Within HSE12s, the LaFeSi₂ (001) surface (Cmcm, no. 63) (4.0 Å slab) is found to have an electronic density of states near the Fermi level (within about 0.2 eV) of 0.323 states/eV per atom, a spin polarization P close to the Fermi level of 16.62 % and a largest atomic spin magnetic moment of 2.943 μ_B.